| Crystal | Symmetry | Method | Result |
|---|---|---|---|
| LaPt3Al5 | Pnma | r2SCAN meta-GGA | electrons per atom (filled shells, Al 3p) 2.1; band centre from the Fermi level (filled shells, Al 3p) -3.88 eV |
| tetragonal Rh5Ni4 | I4/mmm, no. 139 | r2SCAN meta-GGA | electrons per atom (filled shells, Ni 3d) 8.7; band centre from the Fermi level (filled shells, Ni 3d) -2.17 eV; electrons per atom (filled shells, Rh 4d) 8.2; band centre from the Fermi level (filled shells, Rh 4d) -3.05 eV |
| monoclinic PtLa2NaO6 | P21/c, no. 14 | r2SCAN meta-GGA | electrons per atom (filled shells, La 5d) 1.1; band centre from the Fermi level (filled shells, La 5d) -2.98 eV; electrons per atom (filled shells, La 4f) 0.2; band centre from the Fermi level (filled shells, La 4f) -2.02 eV; electrons per atom (filled shells, Pt 5d) 7.3; band centre from the Fermi level (filled shells, Pt 5d) -4.36 eV |
| CeCoSb2 | P4/nmm | r2SCAN meta-GGA | electrons per atom (filled shells, Sb 5s) 1.6; band centre from the Fermi level (filled shells, Sb 5s) -9.54 eV; electrons per atom (filled shells, Sb 5p) 3.4; band centre from the Fermi level (filled shells, Sb 5p) -3.01 eV |
| orthorhombic Co6La5 | Cmmm, no. 65 | r2SCAN meta-GGA | electrons per atom (filled shells, La 5d) 2.3; band centre from the Fermi level (filled shells, La 5d) -1.74 eV; electrons per atom (filled shells, La 4f) 0.2; band centre from the Fermi level (filled shells, La 4f) -1.35 eV; electrons per atom (filled shells, Co 3d) 7.8; band centre from the Fermi level (filled shells, Co 3d) -2.12 eV |
| disodium sulfate-III | - | r2SCAN meta-GGA | electrons per atom (filled shells, S 3p) 1.2; band centre from the valence band top (filled shells, S 3p) -6.00 eV; electrons per atom (filled shells, O 2p) 5.0; band centre from the valence band top (filled shells, O 2p) -2.66 eV |
| ScCuB4 | Pbam | r2SCAN meta-GGA | electrons per atom (filled shells, Sc 3d) 1.8; band centre from the Fermi level (filled shells, Sc 3d) -3.32 eV; electrons per atom (filled shells, Cu 3d) 9.5; band centre from the Fermi level (filled shells, Cu 3d) -4.09 eV; electrons per atom (filled shells, B 2p) 2.6; band centre from the Fermi level (filled shells, B 2p) -4.59 eV |
| triclinic MnTl2RbI6 | P1, no. 1 | r2SCAN+U+rVV10 | electrons per atom (filled shells, Rb 4p) 6.0; band centre from the Fermi level (filled shells, Rb 4p) -10.67 eV; electrons per atom (filled shells, Tl 6s) 1.8; band centre from the Fermi level (filled shells, Tl 6s) -4.77 eV; electrons per atom (filled shells, Tl 6p) 1.1; electrons per atom (filled shells, Mn 3d) 5.2 |
| orthorhombic CuRhY2 | Amm2, no. 38 | r2SCAN meta-GGA | electrons per atom (filled shells, Y 4d) 2.0; band centre from the Fermi level (filled shells, Y 4d) -2.09 eV; electrons per atom (filled shells, Rh 4d) 8.5; band centre from the Fermi level (filled shells, Rh 4d) -2.32 eV; electrons per atom (filled shells, Cu 3d) 9.7; band centre from the Fermi level (filled shells, Cu 3d) -3.35 eV |
| monoclinic C7H8BiBr3Te | P21/c, no. 14 | r2SCAN+rVV10 | electrons per atom (filled shells, Bi 6s) 2.0; band centre from the valence band top (filled shells, Bi 6s) -9.69 eV; electrons per atom (filled shells, Bi 6p) 2.2; electrons per atom (filled shells, C 2p) 3.2; electrons per atom (filled shells, H 1s) 0.7; band centre from the valence band top (filled shells, H 1s) -5.38 eV |
| rhombohedral Ir3MnCa2 | R-3m, no. 166 | r2SCAN meta-GGA | electrons per atom (filled shells, Mn 3d) 5.6; band centre from the Fermi level (filled shells, Mn 3d) -3.00 eV; electrons per atom (filled shells, Ir 5d) 8.3; band centre from the Fermi level (filled shells, Ir 5d) -2.55 eV |
| Li4Fe3Cr3Nb2O16 | Cm | r2SCAN+U | electrons per atom (filled shells, O 2p) 5.1; band centre from the valence band top (filled shells, O 2p) -3.62 eV |
| tetragonal Pd3TiSr2Sb4 | P-4m2, no. 115 | r2SCAN meta-GGA | electrons per atom (filled shells, Sb 5p) 3.8; band centre from the Fermi level (filled shells, Sb 5p) -3.31 eV |
| Ta2SnB | P63/mmc | r2SCAN meta-GGA | electrons per atom (filled shells, B 2p) 2.6; band centre from the Fermi level (filled shells, B 2p) -3.65 eV |
| tetragonal InPd14Nb | P4/mmm, no. 123 | r2SCAN meta-GGA | electrons per atom (filled shells, Nb 4d) 3.8; band centre from the Fermi level (filled shells, Nb 4d) -3.36 eV; electrons per atom (filled shells, Pd 4d) 9.3; band centre from the Fermi level (filled shells, Pd 4d) -2.66 eV; electrons per atom (filled shells, In 5s) 1.1; band centre from the Fermi level (filled shells, In 5s) -6.60 eV |
| tetragonal PbBa3Br8 | I4/mmm, no. 139 | r2SCAN+rVV10 | electrons per atom (filled shells, Ba 5p) 6.0; band centre from the valence band top (filled shells, Ba 5p) -11.14 eV; electrons per atom (filled shells, Pb 6s) 2.0; band centre from the valence band top (filled shells, Pb 6s) -6.39 eV; electrons per atom (filled shells, Pb 6p) 1.3; electrons per atom (filled shells, Br 4p) 5.7 |
| alpha-GaPO4 | P3121 | r2SCAN meta-GGA | electrons per atom (filled shells, Ga 4s) 0.5; band centre from the valence band top (filled shells, Ga 4s) -7.14 eV; electrons per atom (filled shells, Ga 4p) 0.8; band centre from the valence band top (filled shells, Ga 4p) -4.37 eV; electrons per atom (filled shells, P 3p) 1.0; band centre from the valence band top (filled shells, P 3p) -4.77 eV |
| Sr2InRh3O8 | R3m | r2SCAN meta-GGA | electrons per atom (filled shells, In 5s) 0.6; band centre from the valence band top (filled shells, In 5s) -5.81 eV; electrons per atom (filled shells, In 5p) 0.7; band centre from the valence band top (filled shells, In 5p) -5.22 eV; electrons per atom (filled shells, Rh 4d) 7.3; band centre from the valence band top (filled shells, Rh 4d) -2.32 eV |
| TiV3Ga2 | C2/m | r2SCAN meta-GGA | electrons per atom (filled shells, Ti 3d) 2.9; band centre from the Fermi level (filled shells, Ti 3d) -1.52 eV; electrons per atom (filled shells, V 3d) 3.9; band centre from the Fermi level (filled shells, V 3d) -1.50 eV; electrons per atom (filled shells, Ga 4s) 1.1; band centre from the Fermi level (filled shells, Ga 4s) -7.01 eV |
| monoclinic CoGeAsO6 | C2/c, no. 15 | r2SCAN+U | electrons per atom (filled shells, As 4s) 0.7; band centre from the valence band top (filled shells, As 4s) -9.74 eV; electrons per atom (filled shells, As 4p) 1.1; band centre from the valence band top (filled shells, As 4p) -5.63 eV; electrons per atom (filled shells, O 2p) 5.0; band centre from the valence band top (filled shells, O 2p) -3.02 eV |
| tetragonal MgCaP | I4/mmm, no. 139 | r2SCAN meta-GGA | electrons per atom (filled shells, P 3p) 4.9; band centre from the Fermi level (filled shells, P 3p) -3.00 eV |
| Cr3FePd12 | P4/mmm | r2SCAN meta-GGA | electrons per atom (filled shells, Cr 3d) 4.8; band centre from the Fermi level (filled shells, Cr 3d) -1.80 eV; electrons per atom (filled shells, Fe 3d) 6.3; band centre from the Fermi level (filled shells, Fe 3d) -4.04 eV; electrons per atom (filled shells, Pd 4d) 9.3; band centre from the Fermi level (filled shells, Pd 4d) -2.83 eV |
| monoclinic Na6Cl5F | C2/m, no. 12 | r2SCAN meta-GGA | electrons per atom (filled shells, Cl 3p) 5.8; band centre from the valence band top (filled shells, Cl 3p) -0.92 eV; electrons per atom (filled shells, F 2p) 5.8; band centre from the valence band top (filled shells, F 2p) -1.63 eV |
| AlSb2Te2BrCl4 | C2/c | r2SCAN+rVV10 | electrons per atom (filled shells, Te 5p) 4.0; band centre from the valence band top (filled shells, Te 5p) -2.46 eV; electrons per atom (filled shells, Br 4p) 5.4; band centre from the valence band top (filled shells, Br 4p) -2.46 eV; electrons per atom (filled shells, Cl 3p) 5.5; band centre from the valence band top (filled shells, Cl 3p) -2.87 eV |